DFT results

H₂S on a clean Si(111) slab with a (2×2) adatom–rest-atom structure (molecular adsorbate, areal density 0.65 nm⁻²) was studied in r²SCAN+rVV10 (remark: this method missed its lab check; at best metastable, as a reacted form is lower in r2SCAN+rVV10), where its adsorption energy (negative if bound) equals -0.35 eV.
CF₄ on unpassivated C54-TiSi₂(001) (molecular adsorbate, areal density 0.64 nm⁻²) was studied in optB88-vdW (remark: not checked against measurements; the thin slab distorts; the surface is metastable, as it has a lower form), where its adsorption energy (negative if bound) equals -0.30 eV.
XeF₂ adsorbed at the hydroxylated (111) facet of bixbyite-structured Y₂O₃ bearing 3.1 bridging OH groups per nm² (molecular adsorbate, areal density 0.52 nm⁻²) was studied in RPBE-D3//r²SCAN+rVV10 (remark: not checked against measurements; at best metastable, as a reacted form is lower in r2SCAN+rVV10), where its adsorption energy (negative if bound) equals -0.45 eV.
Within RPA+rSE@PBEsol//r²SCAN+rVV10, WF₆ on clean monoclinic HfO₂(-111) (molecular adsorbate, areal density 0.76 nm⁻²) (remark: not checked against measurements; at best metastable, as a reacted form is lower in r2SCAN+rVV10) is found to have an adsorption energy (negative if bound) of -2.40 eV.
Within optB88-vdW//rev-vdW-DF2, MoOCl₃* on B-precovered Mo(110), 23.2 B nm⁻² (slab area 1.12 × 10⁻¹⁴ cm² per cell) (remark: the same calculation in rev-vdW-DF2 missed its lab check on clean surfaces) is found to have an adsorption energy E_ads (negative = bound) of -3.18 eV.
Within r²SCAN+rVV10, AlMe2(OiPr) adsorbed on 4H-SiC(0001), with one OH on each top Si atom (coverage 1.02 per nm², intact) (remark: not checked against measurements; an idealized termination; counts from the monomer, though the vapour can be largely dimers) is found to have an adsorption energy (negative if bound) of -1.47 eV.
Within optB88-vdW//rev-vdW-DF2, Ir(acac)(CO)2 adsorbed on Al/Ir-terminated IrAl(110) (acac: acetylacetonate) (remark: the same calculation in rev-vdW-DF2 missed its lab check) is found to have an adsorption energy E_ads (negative = bound) of -2.68 eV and a formation energy referenced to solid Ir and gas-phase CH₄, H₂O and H₂ of 6.64 eV.
CO adsorbed on fluorinated anatase TiO₂(101), with 5.2 terminal F and 5.2 bridging F per nm² (molecular adsorbate, areal density 0.86 nm⁻²) was studied in r²SCAN+rVV10 (remark: not checked against measurements), where its adsorption energy (negative if bound) equals -0.15 eV.